Calculated properties

We ran rev-vdW-DF2//r²SCAN+rVV10 on the removal of one surface atom as CH(g) on initially bare diamond(100), with symmetric dimers (2×1), after adsorbing 7.9 H per nm² (1.01 nm² cell) (remark: not checked against measurements; an upper bound; its electronic state is in doubt; r2SCAN+rVV10's magnetism here may be an artefact) and found that its lowest removal energy found among the sites, with any ligands supplied by the surface is 10.55 eV.
When the removal of one surface atom as GeF2(g) on initially unpassivated, dimerized germanium (100) in the buckled p(2×2) structure, after adsorbing 6.3 fluorine atoms per nm² (cell area 1.28 nm²) is calculated with RPBE//r²SCAN+rVV10 (remark: not checked against measurements; an upper bound), the lowest removal energy found among the sites, with any ligands supplied by the surface is 1.34 eV.
We ran rev-vdW-DF2//r²SCAN+rVV10 on the removal of one surface atom as Cu(g) on initially bare Cu(111), after adsorbing 13.7 Cl per nm² (0.66 nm² cell) (remark: not checked against measurements; a rebuilt layer, which a real surface needn't reach; an upper bound) and found that its lowest removal energy found among the sites, with any ligands supplied by the surface is 4.54 eV.
We ran RPBE//r²SCAN+rVV10 on the removal of one surface atom as AlF3(g) on initially bare Al(100), after adsorbing 6.3 F per nm² (1.27 nm² cell) (remark: not checked against measurements; a rebuilt layer, which a real surface needn't reach; an upper bound) and found that its lowest removal energy found among the sites, with any ligands supplied by the surface is 1.19 eV.